compound  space group  system  theory  remark  result
Pb2Hg2SnSe5  R3m  -  GGA-PBEsol  -  electronic DOS in a window of about ±0.4 eV centered on the Fermi energy 0.238 states/eV per atom
Y3Ni4Pb4  Immm  on the lattice of Y3Ni4Ge4  HSE  -  electronic DOS in a window of about ±0.4 eV centered on the Fermi energy 0.355 states/eV per atom
Mn2Ag2AsS6  C2/m  no spin  HSE  -  electronic DOS in a window of about ±0.4 eV centered on the Fermi energy 0.235 states/eV per atom
PtNi3S6  R32, no. 155  -  r²SCAN  -  electronic DOS in a window of about ±0.4 eV centered on the Fermi energy 0.560 states/eV per atom; ΔE vs. R3 order 4.785 meV per atom
SrCa3Ru2Ga2  Cm, no. 8  under +3.38% shear between [010] and [100]  r²SCAN  -  electronic DOS in a window of about ±0.4 eV centered on the Fermi energy 0.639 states/eV per atom; elastic strain energy 2.022 meV per atom; shear stress component 0.609 GPa
W2Ru2Cu3Ni  Cm, no. 8  -  r2SCAN+rVV10  -  electronic DOS in a window of about ±0.4 eV centered on the Fermi energy 0.702 states/eV per atom
CrPd9Au2  P4/mmm, no. 123  -  GGA-PBEsol  -  electronic DOS in a window of about ±0.4 eV centered on the Fermi energy 1.238 states/eV per atom; spin polarisation near the Fermi level 20.74 %; largest single-site spin moment (m_max) 2.629 μ_B
AuSbAs  P2_13, no. 198  -  WC  -  electronic DOS in a window of about ±0.4 eV centered on the Fermi energy 0.403 states/eV per atom
NpSi  P2_1/m, no. 11  -  PBEsol+SOC  -  electronic DOS in a window of about ±0.4 eV centered on the Fermi energy 2.113 states/eV per atom; largest single-site spin moment (m_max) 2.642 μ_B; largest orbital moment magnitude on any atom 1.693 μ_B
TaNb3Pt4Si4  Pm, no. 6  -  r²SCAN  -  electronic DOS in a window of about ±0.4 eV centered on the Fermi energy 0.515 states/eV per atom
Sr3Ta2HfO9  P-3m1, no. 164  -  r²SCAN  -  electronic DOS in a window of about ±0.4 eV centered on the Fermi energy 0.212 states/eV per atom; shear modulus (VRH average) 87.93 GPa; isotropic Young's modulus in the Voigt–Reuss–Hill (VRH) scheme 228.7 GPa; elastic stiffness constant C11 300.8 GPa; elastic stiffness constant C12 123.1 GPa; elastic stiffness constant C13 148.8 GPa
Hf6Co4Cu5Au  Amm2, no. 38  under 4 GPa pressure  r2SCAN+SOC  -  electronic DOS in a window of about ±0.4 eV centered on the Fermi energy 0.666 states/eV per atom
TaPt4S7Se3  P3m1, no. 156  under +2.25% shear between [1-100] and [0001]  TM  -  electronic DOS in a window of about ±0.4 eV centered on the Fermi energy 0.202 states/eV per atom
Ag2InSbSe4  F222, no. 22  -  GGA-PBEsol  -  electronic DOS in a window of about ±0.4 eV centered on the Fermi energy 0.288 states/eV per atom
Zr4HfAlN6  C2/m, no. 12  -1% (001) biaxial strain  HSE  -  electronic DOS in a window of about ±0.4 eV centered on the Fermi energy 0.209 states/eV per atom; elastic strain energy 3.289 meV per atom; average of the two in-plane principal stresses (tension taken as positive) -4.212 GPa
Pb2SnNb3O9  Cmmm, no. 65  under +3.38% shear between [100] and [001]  GGA-PBEsol  -  electronic DOS in a window of about ±0.4 eV centered on the Fermi energy 0.355 states/eV per atom; elastic strain energy 0.846 meV per atom; shear stress component 0.660 GPa
Te3As4  R-3m, no. 166  -  DFT-LDA  doubtful  electronic DOS in a window of about ±0.4 eV centered on the Fermi energy 0.195 states/eV per atom
Fe7Co2Al3  Immm, no. 71  ordering with Immm symmetry, 67% of pairs unlike  HSE  -  electronic DOS in a window of about ±0.4 eV centered on the Fermi energy 0.353 states/eV per atom; spin polarisation near the Fermi level -35.58 %; largest single-site spin moment (m_max) 2.946 μ_B
AgAu5Sn4Sb4  P-1, no. 2  under 4 GPa pressure  revTPSS  -  electronic DOS in a window of about ±0.4 eV centered on the Fermi energy 0.385 states/eV per atom
Ir2Co8Ni  C2/m, no. 12  -  r²SCAN  -  electronic DOS in a window of about ±0.4 eV centered on the Fermi energy 0.929 states/eV per atom; spin polarisation near the Fermi level -63.00 %; largest single-site spin moment (m_max) 2.007 μ_B
r-TiAl2  -  +1.5% (001) biaxial strain  DFT-LDA  -  electronic DOS in a window of about ±0.4 eV centered on the Fermi energy 0.470 states/eV per atom
Y2Cu2O5  P4_2/m, no. 84  -  GGA-PBEsol  -  electronic DOS in a window of about ±0.4 eV centered on the Fermi energy 0.344 states/eV per atom; shear modulus (VRH average) 52.73 GPa; isotropic Young's modulus in the Voigt–Reuss–Hill (VRH) scheme 142.6 GPa; elastic stiffness constant C11 244.3 GPa; elastic stiffness constant C12 111.5 GPa; elastic stiffness constant C13 93.92 GPa
Zr2WHf2C5  R-3m  on the lattice of Zr2WTi2C5  r²SCAN  -  electronic DOS in a window of about ±0.4 eV centered on the Fermi energy 0.192 states/eV per atom
Ir6GaAl5  Cmmm, no. 65  keeping the Co6GaAl5 lattice  r2SCAN+rVV10  -  electronic DOS in a window of about ±0.4 eV centered on the Fermi energy 0.207 states/eV per atom
W5Mo7  P2/m, no. 10  +1% (001) biaxial strain  r²SCAN  doubtful  electronic DOS in a window of about ±0.4 eV centered on the Fermi energy 0.502 states/eV per atom
InB7P6As2  P3m1, no. 156  -  GGA-PBEsol  -  electronic DOS in a window of about ±0.4 eV centered on the Fermi energy 0.115 states/eV per atom
Cu2ZnSnS4 (copper zinc tin sulphide)  Ama2, no. 40  +2.4% strain applied along the [100] axis  PBEsol+D3(BJ)  -  electronic DOS in a window of about ±0.4 eV centered on the Fermi energy 0.281 states/eV per atom; elastic strain energy 2.001 meV per atom; applied uniaxial stress (σ > 0 for tension) 1.415 GPa
MgMnCu4Zn2  P4/mmm, no. 123  under biaxial strain of +3% in the (100) plane, other dimensions fixed  GGA-PBEsol  -  electronic DOS in a window of about ±0.4 eV centered on the Fermi energy 0.369 states/eV per atom; largest single-site spin moment (m_max) 3.518 μ_B; elastic strain energy 16.88 meV per atom; average of the two in-plane principal stresses (tension taken as positive) 6.731 GPa
ZrV3S5Te3  P3m1, no. 156  keeping the ZrMo3S5Te3 lattice  r2SCAN+D3(BJ)  -  electronic DOS in a window of about ±0.4 eV centered on the Fermi energy 0.391 states/eV per atom; spin polarisation near the Fermi level 14.90 %; largest single-site spin moment (m_max) 1.227 μ_B
Hf3TiSe8  R-3m  on the lattice of Hf3TiS8  BEEF-vdW  -  electronic DOS in a window of about ±0.4 eV centered on the Fermi energy 0.199 states/eV per atom
α-titanium aluminium carbide 312  -  -3% (11-20) biaxial strain  r2SCAN+D3(BJ)  -  electronic DOS in a window of about ±0.4 eV centered on the Fermi energy 0.282 states/eV per atom; elastic strain energy 29.84 meV per atom; average of the two in-plane principal stresses (tension taken as positive) -13.35 GPa
VCo4Ga3  Cmcm, no. 63  under 10 GPa pressure  GGA-PBEsol  -  electronic DOS in a window of about ±0.4 eV centered on the Fermi energy 0.743 states/eV per atom; spin polarisation near the Fermi level 27.84 %; largest single-site spin moment (m_max) 0.515 μ_B